According to r²SCAN, Mn at the [1-100](11-21) STGB in hcp Ru (tilt axis [1-100], boundary plane (11-21)) (substituting for Ru 1.9 Å from the boundary plane, one solute atom per 0.84 nm²) (remark: this method missed its lab check) has a segregation energy from substitutional solution in bulk ruthenium (negative when the solute is bound) of -0.19 eV.